Crystal, Space group, System, Method, Result
Al1 Hf4 In1 Pt4 Sb2, #82, -, PBE0, calculated band-gap energy 1.9 eV
Nb5 Ta4(100) surface, #139, 14.7 Å thick film, DFT (PBEsol), DOS within ~0.2 eV of EF 0.997 states/eV per atom